Simulation summary

Compound, Symmetry, Case, Functional, Remark, Energy relative to its best terrace site [eV]
copper, Fm3̄m, "P adatom on the (100) surface, P adsorbed at the step and coordinated to 2 Cu in the edge row and 2 Cu in the terrace, on unreconstructed stepped (9 1̄ 1) with 11.4 Å terraces and steps parallel to [011], one P every 7.6 Å along the step", r2SCAN+rVV10 on rescaled PBEsol geometries, not checked against measurements, 0.03